formula	space group	theory	result
Ga9Ni4Ti11	Cmmm	r2SCAN	spontaneous magnetization 0.13 T; spin polarization P at the Fermi energy 17 %
Ag4CaF6	P1	r2SCAN	stiffness coefficient c44 14.9 GPa; stiffness coefficient c55 10.9 GPa; stiffness coefficient c66 11.1 GPa; stiffness coefficient c14 -6.2 GPa; stiffness coefficient c15 -5.5 GPa; stiffness coefficient c16 -1.7 GPa
AgBSe2	P21	r2SCAN	electron effective mass 0.74 mₑ
B7Na3O12	P-1	r2SCAN	electron effective mass 0.66 mₑ
Mo3Si4Y2	P21/c	r2SCAN	mean Bader charge on yttrium atoms 1.56 e; mean Bader charge on molybdenum atoms 0.18 e; mean Bader charge on silicon atoms -0.92 e
Al2AuHf2	C2/m	r2SCAN	n(Hf 5d) per atom summed over filled states 3.1; barycentre of the filled part of the Hf 5d band referenced to the Fermi energy -1.91 eV; n(Au 5d) per atom summed over filled states 9.5; barycentre of the filled part of the Au 5d band referenced to the Fermi energy -5.91 eV; n(Al 3p) per atom summed over filled states 2.5; barycentre of the filled part of the Al 3p band referenced to the Fermi energy -3.01 eV
AsS2SiZr2	P-4m2	r2SCAN	free-carrier plasma frequency 4.08 eV; root mean square (RMS) electron velocity on the Fermi surface 5.90 ×10⁵ m/s; ρ0 × λ 20.6 ×10⁻¹⁶ Ω m²; smallest principal plasma frequency 1.24 eV; ωp,max 4.92 eV; product of resistivity and electron mean free path along the most favourable axis 14.7 ×10⁻¹⁶ Ω m²
cobalt digermanide	Pnnm	r2SCAN	stiffness coefficient c44 110 GPa; stiffness coefficient c55 53.7 GPa; stiffness coefficient c66 80.9 GPa
CoRhSnZn	F-43m	r2SCAN	mean Bader atomic volume of cobalt 12.6 Å³; mean Bader atomic volume of rhodium 17.6 Å³; mean Bader atomic volume of zinc 11.5 Å³; mean Bader atomic volume of tin 15.9 Å³
Mg2N4NbSc	P2/m	r2SCAN	n(Sc 3d) per atom summed over filled states 1.4; DOS-weighted average of E − E_VBM over occupied Sc 3d states -2.76 eV; n(Nb 4d) per atom summed over filled states 2.9; DOS-weighted average of E − E_VBM over occupied Nb 4d states -3.93 eV; n(N 2p) per atom summed over filled states 4.5; DOS-weighted average of E − E_VBM over occupied N 2p states -2.66 eV
Ba3P3Sc	Pnma	r²SCAN+rVV10	formation energy relative to the convex hull 0.0 meV atom⁻¹; energy of cohesion 4.47 eV/atom; theoretical density 4.14 g cm⁻³
Cu4PtZn3	Pmma	r2SCAN	ΔEf -0.18 eV/atom